| Crystal | Symmetry | Case | Functional | Remark | Formation energy E<sub>f</sub> [eV] |
|---|---|---|---|---|---|
| SnHgCO | R3m, #160 | neutral V<sub>C</sub>, 64-atom host supercell, chemical potentials taken from the elemental phases | DFT-PBEsol | doubtful: it includes the strain energy of another functional's geometry | 0.29 |
| LiSbTe2 | R-3m | neutral Sb-on-Te antisite, under -1% of biaxial strain in the (0001) plane (on the ordered crystal's own axes), 28-atom cell, from the pure elements | revPBE+D3(BJ) | doubtful: it includes the strain energy of another functional's geometry | 0.96 |
| AlIn<sub>2</sub>Sb<sub>2</sub>As | P3m1, #156 | neutral O<sub>i</sub>, 24-atom host supercell, chemical potentials taken from the elemental phases | MACE-MPA-0 (machine-learned potential) | - | -2.13 |
| Mg<sub>3</sub>ICl<sub>5</sub> | P31m, #157 | neutral Cl<sub>i</sub>, 27-atom host supercell, chemical potentials taken from the elemental phases | rev-vdW-DF2 | - | 1.53 |
| ordered Ga<sub>0.5</sub>Al<sub>0.5</sub>P<sub>0.25</sub>As<sub>0.75</sub> | P3m1, #156 | neutral P<sub>i</sub>, 32-atom host supercell, chemical potentials taken from the elemental phases | MACE-MPA-0 (machine-learned potential) | - | 2.15 |
| ordered W<sub>0.5</sub>Mo<sub>0.5</sub>N | Pmm2, #25 | neutral H<sub>i</sub>, 32-atom host supercell, chemical potentials taken from the elemental phases | DFT-PBE | - | 1.57 |
| Cu<sub>2</sub>SrSb<sub>2</sub> | P4/nmm, #129 | neutral V<sub>Cu</sub> (4-fold site), 30-atom host supercell, chemical potentials taken from the elemental phases | PET-OMat-S (machine-learned potential) | - | 0.13 |
| Ti<sub>4</sub>Hf<sub>2</sub>C<sub>3</sub>N<sub>3</sub> | P1, #1 | neutral Ti<sub>Hf</sub> (next to 4 C and 2 N), 24-atom host supercell, chemical potentials taken from the elemental phases | PET-OMat-S (machine-learned potential) | - | 0.15 |
| AuPt<sub>7</sub> | Fm-3m, #225 | neutral V<sub>Au</sub>, Au-rich limit, 32-atom supercell | DFT-PBEsol | - | 0.48 |
| ordered ScIn<sub>0.5</sub>Al<sub>0.5</sub>O<sub>3</sub> | R3, #146 | neutral Sc<sub>i</sub>, 40-atom host supercell, chemical potentials taken from the elemental phases | MACE-MPA-0+D3(BJ) (machine-learned potential) | - | 0.21 |
| PtMgO<sub>2</sub> | R-3m, #166 | neutral Pt<sub>Mg</sub>, 28-atom host supercell, chemical potentials taken from the elemental phases | PET-OMat-S (machine-learned potential) | - | 2.78 |
| NbTaVC<sub>3</sub> | P-1, #2 | neutral Nb<sub>Ta</sub>, 24-atom host supercell, chemical potentials taken from the elemental phases | PET-OMat-S (machine-learned potential) | - | 0.27 |
| Bi2O2Se | I4/mmm | neutral O vacancy, 25-atom cell, from the pure elements | DFT-PBEsol | - | 3.24 |
| HfTiN | Pmn21 | neutral Hf-on-Ti antisite, 24-atom cell, from the pure elements | MACE-MPA-0 (machine-learned potential) | - | 0.09 |
| 4H-silicon carbide | - | neutral F<sub>i</sub>, C-rich limit, 32-atom supercell | DFT-PBEsol | - | 1.95 |
| ordered In<sub>0.25</sub>Al<sub>0.75</sub>Sb | Amm2, #38 | neutral Al<sub>In</sub>, 32-atom host supercell, chemical potentials taken from the elemental phases | WC | doubtful: it includes the strain energy of another functional's geometry | -0.25 |